First-principles data

half-Heusler MgCuSn / DFT-r2SCAN / least plasma energy over polarisations: 7.11 eV / ratio of the second-greatest to the greatest of the three principal plasma energies: 1 / share of sunlight that a flat surface absorbs: 32 % / transmittance of daylight through a film 10 nm thick: 69 % / plasmonic quality −ε1/ε2 at 633 nm: 1.15 / reflectance at 633 nm: 52 %
CuTaO$_{3}$ (C2/m), temperature: 300 / DFT-r2SCAN / lattice thermal conductivity along c at 300 K by the Boltzmann equation in r2SCAN: 3.31 W/(m K)
Ra$_{3}$Sc$_{2}$O$_{5}$I$_{2}$ (I4/mmm) / HSE06+D3 / calculated band gap: 4.7 eV
SrYAgS3 (Cmcm) / DFT-HSE06 / calculated least direct gap: 2.87 eV